Simulation summary

According to GGA-PBEsol, Cu substituting for Si at the (112)[1-10] symmetric tilt grain boundary in C11b MoSi2 (one solute atom per 0.82 nm²) (remark: not checked against measurements) has a Rice-Wang ΔW_sep per solute, most favorable free-surface site on either side of the fracture (< 0 embrittling) of 0.10 eV.

According to r²SCAN, In on Cu's site in CuAl2 (I4/mcm) (remark: not checked against measurements) has a formation energy relative to the most stable In site in the extreme Cu-rich limit, where a native defect has zero formation energy of 1.89 eV, a formation energy relative to the most stable In site in the extreme Al-rich limit, where a native defect has zero formation energy of 0.56 eV and a formation energy above that of the most favorable In site, for chemical potentials at the middle of their allowed range of 1.22 eV.